Simulation summary

| Compound | Symmetry | System | Functional | Computed band-gap energy [eV] |
|---|---|---|---|---|
| Ni3Fe (0001) | P6_3/mmc, No. 194 | 6.0 Å film | PBEsol+DMFT | 0.00 |
| TaRu3Ge2 | - | (101)-cut slab, about 11 Å thick (on the ordered crystal's own axes), with Pt for the outermost Ru | SCAN+rVV10 | 0.00 |
| SrGaSi (11-20) | P-6m2, No. 187 | 10.4 Å film | HSE12s | 0.00 |
| RhPd | P-3m1 | (10-11) surface, 9.1 Å film | r²SCAN+SOC | 0.00 |